Within r²SCAN, orthorhombic SmPd2Ga (Pnma) is found to have a bulk modulus B of 114 GPa.
orthorhombic LiZn2F5 (Cmcm) was studied in r²SCAN, where its bulk modulus B equals 72 GPa.
Within r²SCAN, NaGe2VO6 (C2/c) is found to have a bulk modulus B of 98 GPa.
Within r²SCAN, orthorhombic SrTm2O4 (Pnma) is found to have a bulk modulus B of 135 GPa.
rhombohedral InSbSe2 (R-3m) was studied in r2SCAN+rVV10, where its bulk modulus B equals 45 GPa.
monoclinic TlSn4S8 (C2/m) was studied in r2SCAN+rVV10, where its bulk modulus B equals 27 GPa.
tetragonal Cu2CdSiS4 (I-42m) was studied in r²SCAN, where its bulk modulus B equals 82 GPa.
Within r²SCAN, ZrTiW4 (F-43m) is found to have a bulk modulus B of 224 GPa.